DFT results

[r2SCAN meta-GGA] YZn5 (P6/mmm): mean density of states in a window of roughly ±0.2 eV centred on EF = 0.279 states/eV per atom
[DFT-LDA] hcp Rh (P63/mmc): mean density of states in a window of roughly ±0.2 eV centred on EF = 1.560 states/eV per atom
[RPBE] GaGeSbTe4 (I-4m2): mean density of states in a window of roughly ±0.2 eV centred on EF = 0.465 states/eV per atom
[DFT (PBEsol)] SiSb (P-6m2): mean density of states in a window of roughly ±0.2 eV centred on EF = 0.556 states/eV per atom
[LAK] Ti2MoCN2 (P3m1): mean density of states in a window of roughly ±0.2 eV centred on EF = 0.426 states/eV per atom
[DFT-LDA] RuMnSe4 (Cmmm): mean density of states in a window of roughly ±0.2 eV centred on EF = 0.871 states/eV per atom, spin polarisation near the Fermi level = 15.83 %, maximum local spin moment = 2.775 Bohr magnetons
[r2SCAN meta-GGA] Pt2Bi3 (P63/mmc): mean density of states in a window of roughly ±0.2 eV centred on EF = 0.456 states/eV per atom
[PBE+D3(BJ)] ZnCu3O4 (I4mm), on the lattice of ZnSn3O4: mean density of states in a window of roughly ±0.2 eV centred on EF = 0.377 states/eV per atom
[DFT-LDA] PrFe2GaBi (I4mm) (remark: 4f moments left out): mean density of states in a window of roughly ±0.2 eV centred on EF = 1.114 states/eV per atom, spin polarisation near the Fermi level = -46.84 %, maximum local spin moment = 0.807 Bohr magnetons
[r2SCAN+D3(BJ)] SnCuO2 (P4mm) (remark: doubtful): mean density of states in a window of roughly ±0.2 eV centred on EF = 0.272 states/eV per atom
[DFT (PBEsol)] CrWN2 (P-3m1) (remark: doubtful): mean density of states in a window of roughly ±0.2 eV centred on EF = 0.648 states/eV per atom, mean Fermi velocity ⟨vF⟩ = 4.610 10⁵ m/s
[vdW-DF-cx] LiZr2S4 (C2/m), (100) biaxial strain, ε = -1.2%: mean density of states in a window of roughly ±0.2 eV centred on EF = 0.325 states/eV per atom
[r2SCAN meta-GGA] Fe6GaSn (P4/mmm), under an applied pressure of 10 GPa: mean density of states in a window of roughly ±0.2 eV centred on EF = 0.408 states/eV per atom, spin polarisation near the Fermi level = -3.26 %, maximum local spin moment = 2.534 Bohr magnetons
[DFT (PBE)] NiCo3GeSi3 (R3), under an applied pressure of 7.5 GPa: mean density of states in a window of roughly ±0.2 eV centred on EF = 0.387 states/eV per atom
[rSCAN] NbMoCN (C2), (001) biaxial strain, ε = -2%: mean density of states in a window of roughly ±0.2 eV centred on EF = 0.152 states/eV per atom, energy relative to the unstrained structure = 20.17 meV atom⁻¹, average in-plane stress (tensile positive) = -15.56 GPa
[DFT (PBE)] HfZr3CN3 (Amm2), -2.4% [001] uniaxial strain: mean density of states in a window of roughly ±0.2 eV centred on EF = 0.268 states/eV per atom, energy relative to the unstrained structure = 11.96 meV atom⁻¹, longitudinal stress in uniaxial tension (+) or compression (−) = -13.64 GPa